[HSE06 on r2SCAN geometries] amorphous InGaZnO4, O atom (bonded to 3 In; 2.88 Å from the defect) at an O vacancy holding one H (charge +1; as H on metal; the missing O was bonded to 3 In and 1 Ga; nearest metals Ga at 1.9 Å, In at 2.2 Å, In at 2.4 Å, In at 2.6 Å and Ga at 3.6 Å) (remark: such values missed their lab check; a learned potential made the glass): ¹⁷O NMR quadrupolar coupling parameter C_Q = 4.45 MHz